DFT results

formula; space group; system; observed; functional; energy of formation [eV per atom]
Ga2Mn2S5; P-3m1, trigonal; -; -; r2SCAN+U+rVV10; -0.95
B2CoMo; Pnma, orthorhombic; no spin; -; DFT (r2SCAN); -0.35
β-iron disilicide; -; -; formation enthalpy = -18.6 kcal/mol (298 K); r2SCAN+rVV10; -0.31
Mg15ZnC8; F-43m; -; -; r2SCANh; 0.18
IrLaY2; Pnma, orthorhombic; -; -; DFT (r2SCAN); -0.57
BaCa2O7Ti2; I4/mmm, tetragonal; -; -; DFT (r2SCAN); -3.37
CaRh; Cmcm, orthorhombic; -; -; DFT (r2SCAN); -0.35
CoGeLa; P4/nmm, tetragonal; -; -; DFT (r2SCAN); -0.60
Ca2BNF12; R-3m; no spin; -; r2SCAN0; -2.00
CeGa4; Imma, orthorhombic; -; -; DFT (r2SCAN); -0.47
TlZnScS3; Cmcm; -; -; r2SCAN+rVV10; -1.35
NaBaGaS3; Pnma; -; -; hybrid DFT (HSE06); -1.52